r2SCAN + T-matrix and Boltzmann transport gives lead on the carbon site (Pb_{C}) in 4H-SiC (polytype 4H, site C_h, defect charge q = 0, directional avg.) (remark: this method missed its lab check) a 300 K lattice thermal conductivity at a defect density of 1E17 cm-3 of 424 W/m·K, a kL (300 K, defect conc. 1e18 cm⁻³) of 397 W/m·K, a lattice heat conductivity for 1 × 10¹⁹ defects per cubic centimeter at 300 K of 291 W/m·K and a κph (T = 300 K, N_def = 1 × 10²⁰ cm⁻³) of 122 W/m·K.
r2SCAN + T-matrix and Boltzmann transport gives sodium on the aluminum site (Na_{Al}) in AlN (defect charge -2, concentration 1e20 cm⁻³, carrier-phonon scattering not included) (remark: this method missed its lab check on dopants that give free carriers; the defect's scattering is probably a little low) a κL (⊥ c, 300 K) of 182 W/m·K and a lattice contribution to the thermal conductivity in the c direction at 300 K of 167 W/m·K.
PBEsol (partly with r2SCAN force constants) + T-matrix and Boltzmann transport gives a vacancy on O's site in monoclinic HfO2 (space group P21/c) (fourfold O site, neutral, 1e20 defects/cm³, axes a < b < c) (remark: the same calculation in r2SCAN missed its lab check; the host's anharmonic force constants fit less well than usual; a lower structure may have been missed; this charge state may not be the stable one) a κL along a at 300 K of 12.4 W/m·K, a lattice contribution to the thermal conductivity along [010] at 300 K of 14.1 W/m·K and a lattice thermal conductivity κL along c* at 300 K of 10.7 W/m·K.
HSE06 (partly with r2SCAN force constants) + T-matrix and Boltzmann transport predicts that Cr on C's site in C (space group Fd-3m) (neutral, 2 unpaired electrons, 1e20 defects/cm³) (remark: the same calculation in r2SCAN missed its lab check; leaves out scattering by the defect's spin or reorientation; from a small supercell, whose images affect the defect strongly) has a LTC at 300 K with a 20 nm boundary MFP of 63.2 W/m·K, a LTC at 300 K with a 100 nm boundary MFP of 169 W/m·K and a LTC at 300 K with a 1000 nm boundary MFP of 322 W/m·K.
PBEsol (partly with r2SCAN force constants) + T-matrix and Boltzmann transport predicts that indium on the aluminum site (In_{Al}) in sapphire (Al₂O₃) (off-centre In configuration, q = -2, n_def = 1 × 10^20 cm^-3, phonon–electron scattering omitted, directional avg.) (remark: the same calculation in r2SCAN missed its lab check on dopants that give free carriers; may not be converged in the phonon mesh) has a lattice thermal conductivity at 300 K with defect scattering from the mass difference only of 28.3 W/m·K.
PBEsol (partly with r2SCAN force constants) + T-matrix and Boltzmann transport predicts that Fe on B's site in cubic BAs (space group F-43m) (charge +1, no free-carrier scattering, 1e20 defects/cm³) (remark: the same calculation in r2SCAN missed its lab check on dopants that give free carriers; from a small supercell, whose images affect the defect strongly) has a lattice thermal conductivity at 300 K with defect scattering from the mass difference only of 323 W/m·K and a phonon thermal conductivity at 300 K with defect-induced force-constant changes but no mass difference of 193 W/m·K.
HSE06 (partly with r2SCAN force constants) + T-matrix and Boltzmann transport predicts that tin on the zinc site (Sn_{Zn}) in GaInZnO₄ (space group R3m) (orientationally averaged, ordered configuration, 1×10²⁰ cm⁻³ defects in the +2 charge state, without scattering by free carriers) (remark: the same calculation in r2SCAN missed its lab check on dopants that give free carriers; the defect's scattering is probably a little low; the real, disordered material conducts heat much less well) has a LTC at 300 K with a 20 nm boundary MFP of 5.27 W/m·K, a LTC at 300 K with a 100 nm boundary MFP of 9.11 W/m·K and a LTC at 300 K with a 1000 nm boundary MFP of 15.4 W/m·K.
PBEsol (partly with r2SCAN force constants) + T-matrix and Boltzmann transport predicts that As on Mg's site in MgO (space group Fm-3m) (charge +3, no free-carrier scattering, 1e20 defects/cm³) (remark: the same calculation in r2SCAN missed its lab check on dopants that give free carriers) has a lattice thermal conductivity at 300 K with defect scattering from the mass difference only of 45.5 W/m·K.